At the DFT-PBE level, Ta4Nb2CN5 in Pm shows a density of states N(E) averaged over approximately EF ± 0.4 eV of 0.138 states/eV per atom.

At the DFT-PBE level, In4AlGaPAs5 in Cm shows an E_mix (ref. In4Ga2PAs5 and In4Al2PAs5, both Cm) of 0.356 meV per atom.

At the r2SCAN+D3(BJ) level, BiSbSeTe2 in P2/m shows a hole conductivity effective mass (directional harmonic mean) of 0.135 m_e.

At the PET-OMat-S (machine-learned potential) level, Hf2ZrTi2N5 in R-3m shows an arithmetic mean of the Voigt and Reuss shear moduli of 143.2 GPa, a VRH Young's modulus of 360.6 GPa, an elastic stiffness constant C11 of 424.4 GPa, an elastic stiffness constant C12 of 143.1 GPa, an elastic stiffness constant C13 of 173.2 GPa and an elastic stiffness constant C33 of 413.2 GPa.

At the DFT-r2SCAN level, the N_O defect (3-fold site) in Zr3TiO8 in Fmm2 (1 in 16) shows a lattice parameter a of 7.493 angstrom, a length of lattice vector b of 6.880 angstrom, a lattice parameter c of 10.52 angstrom, an average distance from the impurity site to the 3 nearest atoms of 2.183 angstrom and a change in average atomic volume of 1.443 %.

At the DFT-PBEsol level, the B_Si defect in GeSi2N4 in I-42d (1 in 8) shows a lattice parameter a of 6.484 angstrom, a lattice parameter c of 6.590 angstrom, an average distance from the impurity site to the 4 nearest atoms of 1.596 angstrom and a change in average atomic volume of -2.552 %.

At the r2SCAN+D3(BJ) level, a sheet of CdCl2 in P-4m2 (2 layers) shows an E_vac − E_CBM of 4.29 eV.

At the PET-OMat-S (machine-learned potential) level, the (001) surface of CoNiSi2 in P21 (13.3 Å film) shows a surface energy σ of 1.14 J/m2.

According to DFT-PBEsol, the (11-20) face of SrAl2Si2 in P-3m1 (4.2 Å film) has an average nearest-neighbor distance ⟨dNN⟩ of 2.586 angstrom, a film thickness (nucleus to nucleus) of 2.373 angstrom and a shortest interatomic contact of 2.449 angstrom.

According to DFT-PBE, Mg2Pt3O8 in R-3m has a CBM effective mass of 0.87 m_e.

According to DFT-PBEsol, the (010) face of TaNbAsP in Imm2 (5.1 Å film) has an electron work function of 4.51 eV.

At the DFT-PBEsol level, Mo substituting for Ta in AgTaO3 in R-3c (1 in 8) (remark: doubtful) shows a total spin magnetic moment of the cell of 0.333 μB and a largest on-site spin moment of 0.141 μB.

At the DFT-PBEsol level, a sheet of Hf3ZrSe5S3 shows a CBM effective mass of 0.33 m_e.

At the DFT (LDA) level, the (10-10) face of dhcp aluminium in P63/mmc (4.9 Å film) (remark: doubtful) shows a density of states N(E) averaged over approximately EF ± 0.2 eV of 0.439 states/eV per atom.

At the HSE06@PBE level, the neutral Se_S defect (site 1 of 2) in Ga4Se3S in P3m1 (48-atom cell) shows a computed occupied-unoccupied gap of 1.657 eV.

According to DFT-PBE, a neutral F interstitial in monoclinic HfO2 in P21/c (24-atom cell) has a maximum atomic displacement in the host lattice of 0.719 angstrom.